When Os/W₂N(001) (single adatom, clean surface, tetragonal β-Mo₂N structure type) is calculated with rev-vdW-DF2 (remark: the adatom is metastable, as it's lower once it enters or rearranges the surface; the surface is metastable, as it has a lower form), the d(ad–W), shortest, most stable site is 2.55 Å, the adatom height at the lowest-energy site, relative to the outermost atom of the clean surface is 1.39 Å, the Bader charge at the preferred adsorption site is -0.69 e and the adatom local spin magnetic moment, magnitude, by Hirshfeld analysis at the energetically most favorable site is 0.00 μ_B.